DFT results

Task: estimate the BEEF-vdW result for Ta_V in VMoN₂ (P-6m2) (substituted fraction x = 1/9).
Answer: density of states within about 0.4 eV of the Fermi level 0.472 states/eV per atom

Task: estimate the PBEsol result for the (11-20) surface of VFeSb (P6₃/mmc) (d_slab = 8.7 Å) (remark: doubtful).
Answer: mean distance to the nearest neighbour 2.542 Å, distance between the film's outermost nuclei 7.456 Å and shortest distance between two atoms 2.486 Å

Task: estimate the HSE06 result for Al_Sn in Ag₂MnSnS₄ (I-42m) (substituted fraction x = 1/4).
Answer: density of states within about 0.4 eV of the Fermi level 0.182 states/eV per atom, spin polarisation near the Fermi level 74.31 %, net spin moment of the cell 19 μB and largest spin moment on one atom 4.470 μB

Task: estimate the HSEsol result for a sheet of InClBr2 (C2) (1 layer).
Answer: calculated band gap 4.40 eV